Crystal, Space group, Method, Result
CsNaLiSb, P21/m, r2SCAN+rVV10, electron mass (at 13° from [101]) 0.18 m_e; electron mass (at 7° from [10−1]) 0.24 m_e; electron mass (along b) 0.29 m_e
C₁₈H₁₀F₂N₂O₄, P1̄, r2SCAN+rVV10, electron mass (at 15° from [111]) 4.1 m_e; electron mass (at 22° from a) 9.6 m_e